At the PBE level, aluminum niobate (AlNbO4) [#4] (remark: doubtful: it includes the strain energy of another functional's geometry) shows a heat of formation of -2.74 eV atom⁻¹.

According to RPBE, Co2CuIn [P3m1] (remark: doubtful: it includes the strain energy of another functional's geometry) has a heat of formation of 0.36 eV atom⁻¹.

At the PBEsol level, the zirconium iron hydride ZrFeH2 [#65] shows a heat of formation of -0.33 eV atom⁻¹.

According to LDA, the palladium nickel silicide PdNiSi2 [#11] (remark: doubtful: it includes the strain energy of another functional's geometry) has a heat of formation of -0.59 eV atom⁻¹.

At the PBE level, the zirconium tantalum silicide ZrTaSi2 [#59] shows a heat of formation of -0.41 eV atom⁻¹.

According to LDA, the barium zirconium titanium oxide Ba2ZrTiO6 [#123] has a heat of formation of -3.59 eV atom⁻¹.

According to rev-vdW-DF2, germanium carbide (GeC) [#44] has a heat of formation of 0.82 eV atom⁻¹.

According to PET-OMAD-S+D3(BJ) (machine-learned potential), the indium gallium nitride InGa4N5 [#119] has a heat of formation of -0.53 eV atom⁻¹.